First-principles data

Al3MnTa2 (space group R-3m, no. 166) / r2SCAN+rVV10 / mean E_vac for a set of vacancies 2.24 eV
Al2AsMn2 (space group C2/m, no. 12) / r²SCAN / ρ 5.03 g/cm^3 / formation energy with respect to competing phases 287 meV atom⁻¹ / atomisation energy per atom 3.43 eV atom⁻¹ / total DOS at the Fermi energy 0.26 per eV per atom
Tl2HgSiSe4 (space group I-42m) / derived from a search for surface states (r2SCAN+rVV10) (remark: may differ on a face or cut of like energy) / semi-local surface gap normalised to the bulk value, E_g,surf/E_g,bulk 100 %
CrB-type YCo (space group Cmcm), (010) surface / r²SCAN / r²SCAN adsorption energy E_ads of molecularly adsorbed H2O -0.82 eV
GeIn2MgN4 (space group I-42m, no. 121), He in an interstitial position / r²SCAN / total magnetic moment of the cell with one extra He atom relative to the pristine cell 0.00 Bohr magnetons
Zr4CuO2 (space group Cmcm), neutral O vacancy / r²SCAN / vacancy-induced Δμ_tot 0.00 Bohr magnetons
OsSbTe (space group P21/c) / HSE / calculated electronic band gap 1.7 eV
h-ZrRuP (space group P-62m) / r²SCAN / average volume per atom 15 Å³/atom
B2 IrLu / r²SCAN / mean E_vac for a set of vacancies 1.96 eV
Mg16NiP16Sr7 (space group Cm, no. 8) / GGA-PBEsol / bulk modulus B 55 GPa
PdSSn (space group P213, no. 198) / r²SCAN / heat of formation -0.5 eV atom⁻¹
GeSnY (space group Cmcm, no. 63), (151) face / r²SCAN / surface energy per unit area 0.9 J/m2
Ge7Pb (space group P-43m, no. 215) / r2SCAN+rVV10 / heat of formation 0.1 eV atom⁻¹
Al4C4Th (space group I4/m, no. 87) / r²SCAN / average volume per atom 13 Å³/atom
alpha-yttrium trialuminide / r²SCAN / elongation of the equilibrium morphology 1.18 / particle flatness (Wulff model) 1 / fractional area of the dominant set of symmetry-equivalent faces on the Wulff polyhedron 42 % / weighted surface energy γ̄ (Wulff shape) 1.26 J/m2 / energy of formation of a 5 nm nanocrystal -0.273 eV atom⁻¹ / ECS sphericity 0.95
Tm7TiTa8C16 (space group P-1) / GGA-PBEsol / bulk modulus B 240 GPa
AgGaSSe (space group Cc, no. 9) / the study of doping limits (r2SCAN, against HSE06's band edges) / n-type Fermi-level limit below E_C 0.433 eV / p-type doping limit above the VBM -0.12 eV
Mo7S16Si (space group Cm, no. 8) / r2SCAN+D4 / modulus of rigidity (G) 35 GPa / modulus of elasticity in tension 87 GPa
Ag2CdGeTe4 (space group I-4, no. 82) / G0W0 with spin-orbit coupling / calculated electronic band gap 0.6 eV
HfVGe (space group I4/mmm) / r²SCAN / largest site-resolved magnetic moment 1.13 Bohr magnetons / saturation magnetisation μ_0M_s 0.00 T / absolute value of the spin polarization at E_F 0.00 % / energetic preference for ferromagnetism over the lowest-lying alternative ordering -32 meV per magnetic atom
BeGeAsP (space group Cc), (100) surface / r²SCAN (remark: may be polar) / surface energy per unit area 1.2 J/m2
FeIr3 (space group Pm-3m), (111) surface / r²SCAN / workfunction 5.2 eV
AsCuO4 (space group C2/c, no. 15), neutral O vacancy / r²SCAN / vacancy-induced Δμ_tot 0.00 Bohr magnetons
La2O2Sb (space group I4/mmm, no. 139) / r²SCAN / heat of formation -3.0 eV atom⁻¹
CdK4O3 (space group Cc, no. 9) / G0W0@r2SCAN (with r2SCAN's spin-orbit coupling added) / smallest direct bandgap in single-shot GW (G₀W₀) with spin–orbit effects 3.20 eV / calculated energy difference between the lowest direct and fundamental quasiparticle gaps (G₀W₀ including spin–orbit coupling) 0.00 eV
Sc8Te (space group I4/mmm) / GGA-PBEsol / modulus of rigidity (G) 31 GPa / modulus of elasticity in tension 80 GPa
α-zinc pyrovanadate (space group C2/c, no. 15), (001) face / r²SCAN / surface energy per unit area 0.7 J/m2
Bi5CsTe8 (space group C2/m, no. 12) / HSE / calculated E_g^dir 1.44 eV / calculated electronic band gap E_g with SOC included 0.57 eV
GaGeO3 (space group R-3, no. 148) / r²SCAN / heat of formation -1.4 eV atom⁻¹
chromium orthoniobate (space group Pbcn, no. 60) / r²SCAN / heat of formation -2.7 eV atom⁻¹
B4Ce2Ni3Ru3 (space group P2/m, no. 10) / r²SCAN / bulk modulus B 213 GPa
CaCu2Si2 (space group I4/mmm, no. 139), (103) face / r2SCAN+rVV10 / workfunction 4.0 eV